DFT results

At the HSE06 at r²SCAN's lattice level, substitutional sulfur next to the chlorine interstitial in diamond cubic Si (charge 0, Cs symmetry) shows an average S–Si bond length (2 bonds of the defect S, 64-site supercell, single k-point) of 2.172 Å and a d(Cl–Si) at the defect (64-atom host supercell, 1 k-point) of 2.121 Å.